rev-vdW-DF2 predicts that H$_{2}$ adsorbed on Si-terminated NiSi$_{2}$(111) precovered with 9.5 Cl per nm² (in-plane cell area 1.15 nm²) (remark: the surface itself rearranges) has a H–H bond length in the adsorbate of 0.75 Å.
rev-vdW-DF2 gives H$_{2}$ adsorbed on Si-terminated CoSi$_{2}$(111) precovered with 10.8 H per nm² (in-plane cell area 1.12 nm²) a H–H bond length in the adsorbate of 0.75 Å.